Crystal & Case & Functional & Mean length of its S-Mo bonds to the surface (before the kick) [Å] & S-O bond length within the group (before the kick) [Å] & Total QTAIM charge of the group prior to recoil [e] & QTAIM charge of the kicked S atom prior to the kick [e] & Mean partial charge from Bader analysis on the molybdenum attached to it before momentum transfer [e] \\
\hline
monolayer of MoS2, then modified (added O: 0.7 per nm²) & recoil ejection of SO from the surface, kick along the outward normal to the group SO as a whole, which has 3 S-Mo bonds to the surface and whose S lies 1.47 Å below the highest atom, 1.40 nm² cell at 0 K & DFT (r2SCAN) & 2.38 & 1.47 & -0.58 & 0.61 & 1.11 \\